Calculated properties

Q: What does r2SCAN+rVV10//rev-vdW-DF2 give for CH3CH2CH2CH2(a) → CH3CH2CH2CH(a) + H(a) on the Ru(10-11) facet (remark: not checked against measurements)?
A: The ΔE_rxn (species adsorbed separately) is -0.46 eV.